{"formula": "B20 NiSi", "sg": "P213", "case": "+1.2% uniaxial strain along [111]", "xc": "DFT-PBEsol", "average DOS within approximately ±0.2 eV of the Fermi level [states/eV per atom]": 0.335, "total energy per atom referenced to zero strain [meV/atom]": 1.041, "axial stress under uniaxial loading (tensile positive) [GPa]": 2.340}